Calculated properties

optB86b-vdW run on HfS2-on-GaS bilayer (parallel, AbbA BcA → AbbA CaB sliding), sites labeled bottom to top, uppercase for anions and lowercase for cations, strained to the same lattice parameter (remark: not checked against measurements) finished: peak interlayer shear stress (out of AbbA BcA stacking) = 352 MPa
r²SCAN run on amorphous In-Ga-Zn oxide (In:Ga:Zn = 2:3:1), O atom (bonded to 1 In, 1 Ga and 1 Zn; 3.89 Å from the defect) at interstitial H (charge +1; as a hydroxyl; nearest metals Zn at 2.3 Å, Ga at 2.6 Å, In at 2.6 Å, In at 2.7 Å and Ga at 2.9 Å) (remark: such values missed their lab check; a learned potential made the glass) finished: ¹⁷O quadrupolar coupling constant C_Q = 4.71 MHz, η_Q = 0.13
RPBE//r2SCAN+rVV10 run on bare (001) surface of monoclinic HfO2, etch step PF3(g) → F (on 2 Hf) + PF2 (on 1 Hf and 1 O), with the surface's Hf-O parted (PF3 breaking its P-F bond), 1.06 nm^2 surface supercell (remark: not checked against measurements; the surface is metastable, as it has a lower form) finished: activation energy E_a, referenced to the adsorbed state = 0.15 eV, TS energy relative to separated reactants = 0.30 eV, E_b,rev = 2.19 eV, max_(i<j) (E_j − E_i) along the reaction path = 0.30 eV
optB86b-vdW on r2SCAN geometries run on C1 Ta2 (space group P-3m1), Li at the Ta position (Li_{Ta}), rich limits from the elemental reference phases or the onset of spontaneous vacancy formation, neglecting secondary compound phases (remark: not checked against measurements) finished: solution energy of Li under Ta-rich conditions, relative to bulk Li = 2.98 eV, solution energy of Li under C-rich conditions, relative to bulk Li = 1.98 eV